When Li4Sr3Si2N6 (space group C2/m) is calculated with DFT-PBEsol, the calculated largest gap near E_F is 2.058 eV and the calculated energy of the lowest unoccupied state relative to the highest occupied state is 2.058 eV.
When the (10-10) surface of La6GaSb2 (space group P-62m) (7.4 Å film) is calculated with DFT-r2SCAN, the surface energy per unit area is 0.9 J/m^2.
When the point defect As_O (site 1 of 4) in SrAl4O7 (space group C2/c, no. 15) (1/28 substitution) is calculated with DFT-PBEsol, the total spin moment m_s of the cell is 1 μB and the maximum site-projected spin moment is 0.314 μB.
We ran DFT-r2SCAN on a neutral Si vacancy (site 2 of 3) in Y2Ir3AuSi4 (space group C222) (40-atom cell, from the pure elements) and found that its E_f is 2.2 eV.